Computed values

DFT (r2SCAN) run on PtPd₂Nb [Pmmn] finished: density ρ = 13.47 g/cc, decomposition energy ΔEd (compound minus competing phases) = 6 meV per atom, cohesive energy of the solid = 5.63 eV per atom, Fermi-level density of states = 0.54 per eV per atom